Computed values

Compound  Symmetry  System  Theory  Remark  Isotropic ¹⁷⁷Hf hyperfine coupling a [MHz]  Axial ¹⁷⁷Hf hyperfine coupling b (A∥ = a + 2b) [MHz]
monoclinic hafnium(IV) oxide  P2<sub>1</sub>/c, monoclinic  defect pair of substitutional Nb on the Hf site and substitutional Ca on the Hf site (Nb<sub>Hf</sub>–Ca<sub>Hf</sub>), charge -2, spin 1/2, about C1 symmetry, nucleus: Hf with 7 O at 2.05 to 2.24 Å, 3.41 Å from the atom with the most spin  PBEsol on HSE06 geometries  hardly checked against measurements for such a metal; the isotropic part lacks core polarization  18.9  0.37